Q: What does r2SCAN give for Hf migration by the vacancy mechanism in ZrB2 [P6/mmm] (on Zr's site, paired with a vacancy of Zr) (remark: not checked against measurements; activation energies built on it missed their lab check)?
A: The barrier to migration parallel to the (001) plane is 6.22 eV, the upper limit on the migration energy for diffusion in all three dimensions is 8.33 eV and the E_saddle,max (solute hops) − E_min (solute–vacancy pair) is 6.22 eV.